Calculated properties

## cubic RbCdF3 [Pm-3m]
DFT (r2SCAN) results
frequency of the strongest IR mode: 421 cm-1
IR intensity of the most intense mode: 480 km/mol
IR intensity summed over all modes: 915 km/mol
ωLO,max: 476 cm-1

## CdSbS2Br [C2/m]
DFT (r2SCAN) results
frequency of the strongest IR mode: 116 cm-1
IR intensity of the most intense mode: 1018 km/mol
IR intensity summed over all modes: 2102 km/mol
ωLO,max: 336 cm-1

## LiLaC₂O₆ [C2/c, No. 15]
DFT (r2SCAN) results
frequency of the strongest IR mode: 1383 cm-1
IR intensity of the most intense mode: 2412 km/mol
IR intensity summed over all modes: 8689 km/mol
ωLO,max: 1636 cm-1

## Ag2ScInO4 [P-3m1]
DFT (r2SCAN) results
frequency of the strongest IR mode: 324 cm-1
IR intensity of the most intense mode: 1783 km/mol
IR intensity summed over all modes: 5203 km/mol
ωLO,max: 671 cm-1

## barylite-1O (Be₂BaSi₂O₇)
DFT (r2SCAN) results
frequency of the strongest IR mode: 900 cm-1
IR intensity of the most intense mode: 1881 km/mol
IR intensity summed over all modes: 9014 km/mol
ωLO,max: 1097 cm-1

## K2FeF5·H2O [C2/c]
r2SCAN+U and HSE06 results
frequency of the strongest IR mode: 3255 cm-1
IR intensity of the most intense mode: 3335 km/mol
IR intensity summed over all modes: 6751 km/mol
ωLO,max: 3338 cm-1

## CaFe₂P₄O₁₄ [P1̄, No. 2]
r2SCAN+U and HSE06 results
frequency of the strongest IR mode: 1169 cm-1
IR intensity of the most intense mode: 3295 km/mol
IR intensity summed over all modes: 19999 km/mol
ωLO,max: 1295 cm-1

## RhNiBiO₆ [P4₂nm, No. 102]
r2SCAN+U and PBEsol+U results
frequency of the strongest IR mode: 512 cm-1
IR intensity of the most intense mode: 2905 km/mol
IR intensity summed over all modes: 11582 km/mol
ωLO,max: 694 cm-1

## Ga₂Cu₂SeS₃ [C2, No. 5]
DFT (r2SCAN) results
frequency of the strongest IR mode: 350 cm-1
IR intensity of the most intense mode: 370 km/mol
IR intensity summed over all modes: 1786 km/mol
ωLO,max: 377 cm-1

## Mg₆Ge₂Si [Immm, No. 71]
DFT (r2SCAN) results
frequency of the strongest IR mode: 236 cm-1
IR intensity of the most intense mode: 1007 km/mol
IR intensity summed over all modes: 4614 km/mol
ωLO,max: 332 cm-1

## Al₂Ga₂Sb₂O₉ [Pbam, No. 55]
DFT (r2SCAN) results
frequency of the strongest IR mode: 490 cm-1
IR intensity of the most intense mode: 2310 km/mol
IR intensity summed over all modes: 12073 km/mol
ωLO,max: 905 cm-1

## SrAg2TiS4 [I222]
DFT (r2SCAN) results
frequency of the strongest IR mode: 386 cm-1
IR intensity of the most intense mode: 1225 km/mol
IR intensity summed over all modes: 3596 km/mol
ωLO,max: 440 cm-1